DFT results

the reaction SiClF2* → SiClF* + F* on Si-terminated C54-TiSi2(111) by RPBE//rev-vdW-DF2 → activation barrier relative to the adsorbed reactant 0.39 eV
reaction Si(OH)2F-OSiH3 + CH3COOH (aq, Si-O cleavage, SiO2 cluster model), 3 extra explicit H2O, [etchant] = 1 M, associative pathway by ωB97M-V/SMD//B3LYP-D4 (remark: this method missed its lab check; the change with temperature is unreliable) → Gibbs free energy barrier at 80 °C (largest rise from the reactants or any preceding minimum) 87.9 kJ mol⁻¹, log10 k (Eyring, per bond, k in s⁻¹, 80 °C, 1 M etchant) -0.1
reaction Al(Cp)* → Al* + (Cp)* on Al-terminated θ-CuAl2(001) precovered with 10.9 Al per nm², supercell area of 1.46 nm² by r²SCAN+rVV10//rev-vdW-DF2 (remark: the same calculation in rev-vdW-DF2 missed its lab check on clean surfaces' barriers; the surface itself rearranges) → activation barrier relative to the adsorbed reactant 0.76 eV
a 4-atom Sb cluster on bare TiN(100), lowest form found, unreacted with the surface by RPBE (remark: the same calculation in r2SCAN+rVV10 missed its lab check) → energy gain per atom on clustering of isolated adatoms (positive if clustering is favorable) 0.46 eV, ΔE for detaching one adatom to infinite separation on the surface 0.78 eV, binding energy per atom relative to free atoms (positive = bound) 2.32 eV, fragmentation energy, N → 2 + 2 atoms, both fragments adsorbed 1.61 eV